Simulation summary

Q: What does DFT (r2SCAN) give for Nb2RuAu (P4/mmm)?
A: The volume is 16.3 Å³ per atom.

Q: What does r2SCAN shifted to the HSE06 gap give for Na3MnRh3S8 (R-3m, rhombohedral)?
A: The refractive index at long wavelengths is 3.09, the electronic permittivity is 9.54, the refractive index at 589 nm is 3.73, the birefringence at long wavelengths is 0.656, the birefringence at 589 nm is 1.367 and the onset of direct absorption at 1 per μm is 1.43 eV.

Q: What does DFT (r2SCAN) give for eta2-CuAl (remark: metallic, and in good metals electrons carry most of the heat)?
A: The electronic thermal conductivity by Wiedemann Franz at 300 K is 150 W/(m K), the bulk over shear modulus is 1.61, the longitudinal sound speed is 6.50 km/s, the transverse sound speed is 3.79 km/s, the mean sound speed is 4.20 km/s, the Debye temperature is 523 K and the minimum lattice thermal conductivity is 1.4 W/(m K).

Task: estimate the r2SCAN shifted to the HSE06 gap result for Sr2CuO2(CO3) (I-42m, tetragonal).
Answer: onset of direct absorption at 1 per μm 3.54 eV, computed onset above band gap 0.92 eV, onset of direct absorption at 10 per μm 3.61 eV, direct absorption at 589 nm 0.00 per μm and efficiency of an ideal solar cell 0.5 μm thick by direct absorption 0.8 %

Q: What does hybrid DFT (HSE06) give for Rb3KU2Te6 (C2/m, monoclinic)?
A: The computed band gap is 1.63 eV.

Q: What does DFT (r2SCAN) give for Sn5O2(PO4)2 (P-1, triclinic)?
A: The elastic constant (C44) is 8.8 GPa, the elastic constant (C55) is 6.7 GPa, the elastic constant (C66) is 15.3 GPa, the elastic constant (C14) is 4.1 GPa, the elastic constant (C15) is 1.6 GPa and the elastic constant (C16) is 1.6 GPa.

Q: What does DFT (r2SCAN) give for VMoRh3 (C2/c, monoclinic)?
A: The mean Bader charge (V) is 1.15 e, the mean Bader charge (Mo) is 0.72 e and the mean Bader charge (Rh) is -0.62 e.

Q: What does r2SCAN+rVV10 give for Ba2Mg2As3 (C2/m, monoclinic)?
A: The electron density of states mass is 1.7 m_e, the effective density of conduction states at 300 K is 5.4e+19 per cm³, the distance to the next conduction band is 0.27 eV, the hole mass is 0.74 m_e, the hole density of states mass is 1.3 m_e and the effective density of valence states at 300 K is 3.6e+19 per cm³.

Task: estimate the DFT (r2SCAN) result for BaGa2AlGe (Imm2, orthorhombic).
Answer: absorption of a small sphere in water (400 to 700 nm) 11 μm²/μm³ and absorption of a small sphere in water (700 to 1350 nm) 3.9 μm²/μm³

Task: estimate the DFT (r2SCAN) result for HfTiRh2Bi2 (Pm, monoclinic).
Answer: mean Bader charge (Hf) 1.66 e, mean Bader charge (Ti) 1.43 e, mean Bader charge (Rh) -1.34 e and mean Bader charge (Bi) -0.21 e

Task: estimate the DFT (r2SCAN) result for CaCu2O4 (I41/amd).
Answer: electrons per atom (filled shells, Cu 3d) 9.0, band centre from the valence band top (filled shells, Cu 3d) -2.97 eV, electrons per atom (filled shells, O 2p) 5.1 and band centre from the valence band top (filled shells, O 2p) -2.78 eV

Task: estimate the r2SCAN+rVV10 result for Zn(NH3)2Cl (C2/c).
Answer: states at the Fermi level per eV per atom of its element (Zn 3d) 0.006, states at the Fermi level per eV per atom of its element (N 2p) 0.022, states at the Fermi level per eV per atom of its element (H 1s) 0.00 and states at the Fermi level per eV per atom of its element (Cl 3p) 0.006